Calculated properties

A (110) slab of InZnCaSr (F-43m, #216) (InZnCaSr termination above InZnCaSr) was studied in r²SCAN, where its work function equals 3.06 eV.
Within r²SCAN+rVV10 with HSE06 band edges, the selenium vacancy in dialuminum triselenide (Cc, #9) (4a site (0.14, 0.42, 0.36), most favorable growth conditions for the defect) is found to have a formation energy with Fermi level at valence band top (charge 0) of 0.83 eV, a formation energy with Fermi level at valence band top (charge -1) of 3.71 eV and a formation energy with Fermi level at valence band top (charge -2) of 6.20 eV.
Ca5Ge4 (C2/m, #12) was studied in r²SCAN, where its volume equals 25.7 Å³/atom.
Within r²SCAN, a (001) slab of WCaBa2N4 (Fddd, #70) (Ba termination above Ca) is found to have a surface energy of 0.91 J/m2.
Within r²SCAN, a (101) slab of Au2LaSi2 (I4/mmm, #139) (a half-occupied layer of La termination above Au) is found to have a tensile surface stress averaged over directions of 1.6 N/m.
Within r²SCAN with HSE06 band edges, substitutional nickel on the zinc site in ZnBaPF (P4/nmm, #129) (at the allowed chemical potentials that minimize its formation energy) is found to have a formation energy with Fermi level in mid gap of 0.89 eV.
Within r²SCAN, a chemically disordered alloy of ZnSn0.75Ge0.25P2 (I-42d, #122) is found to have a volume of 21.9 Å³/atom.
Within r²SCAN with HSE06 band edges, substitutional beryllium on the boron site in KBOF2 (P2_1/c, #14) (4e site (0.08, 0.15, 0.18)) is found to have a transition level above valence band (0/-1) of 2.24 eV and a transition level below conduction band (0/-1) of 5.87 eV.
Substitutional nickel on the tellurium site in BaGeTeO6 (P-6c2, #188) was studied in r²SCAN with HSE06 band edges (remark: further charges may be stable), where its zero phonon line (hole capture at charge -2) equals 2.65 eV, its relaxation energy (hole capture at charge -2) equals 0.71 eV, its mean phonon energy (hole capture at charge -2) equals 50 meV, its lower bound on the Huang Rhys factor (hole capture at charge -2) equals 14.2, its classical barrier to nonradiative capture (hole capture at charge -2) equals 1.32 eV and its emission peak if radiative (hole capture at charge -2) equals 1.94 eV.
Within r²SCAN with HSE06 band edges, substitutional niobium on the tungsten site in tetragonal strontium magnesium tungstate is found to have an emission width at 300 K (electron capture at charge 0) of 0.65 eV.
A chemically disordered alloy of Al0.733Mn0.267Sb (F-43m, #216) was studied in r²SCAN+rVV10, where its volume equals 29.3 Å³/atom.
Within HSE, the gallium vacancy in monocalcium gallate (Pna2_1, #33) (4a site at (0.15, 0.24, 0.35)) is found to have a transition level above valence band (+3/+2) of 0.86 eV, a transition level below conduction band (+3/+2) of 4.01 eV, a transition level above valence band (+2/+1) of 0.94 eV, a transition level below conduction band (+2/+1) of 3.93 eV, a transition level above valence band (+1/-1) of 2.40 eV and a transition level below conduction band (+1/-1) of 2.47 eV.
P vacancy in GaAlP2 (I-42d) was studied in HSE (remark: further charges may be stable), where its transition level above valence band (+3/+1) equals 0.34 eV, its transition level below conduction band (+3/+1) equals 1.95 eV, its transition level above valence band (+1/-1) equals 1.47 eV and its transition level below conduction band (+1/-1) equals 0.81 eV.
Within HSE, Mg on Li's site in LiTiF5 (C2/c) (remark: further charges may be stable) is found to have a transition level above valence band (+1/0) of 5.42 eV and a transition level below conduction band (+1/0) of 0.96 eV.
The oxygen vacancy in dicalcium stannate (Pbam, #55) (on the 4g position, fractional coordinates 0.23, 0.05, 0) was studied in r²SCAN with HSE06 band edges (remark: further charges may be stable), where its emission width at 300 K (hole capture at charge +1) equals 0.65 eV.
Within HSE, Mg on Na's site in NaTa3O8 (Ibam) is found to have a transition level above valence band (+1/0) of 4.22 eV and a transition level below conduction band (+1/0) of 0.01 eV.